According to r2SCAN meta-GGA, Si: silicon with 3 O and 1 Si added, structure a5b53e has a ΔE vs. initial structure of -0.83 eV.